{"formula": "diamond cubic Si", "sg": "Fd-3m", "case": "Rh on Si's site, charge 0, spin 1/2, about C3v symmetry, nucleus: Si with 1 Rh at 2.34 Å and 3 Si at 2.34 Å, with the most spin", "xc": "r2SCAN on HSE06 geometries", "remark": "sensitive to the k-mesh", "net spin on the atom (in its Voronoi cell) [electrons]": 0.228}
{"formula": "3C-SiC", "sg": "F4̄3m", "case": "hydrogen in an interstitial position adjacent to a missing silicon atom, 3C polytype, charge -1, spin 1, about C3v symmetry, nucleus: C with 4 Si at 1.88 to 1.91 Å, 2.97 Å from the atom with the most spin, mean of 6 alike", "xc": "r2SCAN on HSE06 geometries", "net spin on the atom (in its Voronoi cell) [electrons]": 0.033}